| formula | symmetry | system | method | remark | result |
|---|---|---|---|---|---|
| Al₃Ti | I4/mmm, no. 139 | Ti_Al–Al_i defect pair, lowest such form found, D022 structure | r2SCAN + dilute-defect thermodynamics with r2SCAN vibrations | not checked against measurements; uses lower magnetic states in which it wasn't relaxed | log10 of the equilibrium defect concentration per lattice site at 400 °C in the stoichiometric crystal -28.0; log10 of the equilibrium defect concentration per lattice site at 400 °C with 0.2 at.% excess Al -33.4; log10 of the equilibrium defect concentration per lattice site at 400 °C with 0.2 at.% excess Ti -22.8 |
| 4H-SiC | P6₃mc, no. 186 | complex of oxygen at the carbon position and oxygen at the carbon position, 4H polytype, charge +1, spin 1/2, on the hexagonal site of C and the hexagonal site of C, about C1 symmetry, nucleus: Si with 3 C at 1.87 to 1.88 Å, with the most spin | PBEsol on HSE06 geometries | this charge is never the stable one | integrated spin magnetization in the atom's Voronoi volume 0.320 electrons |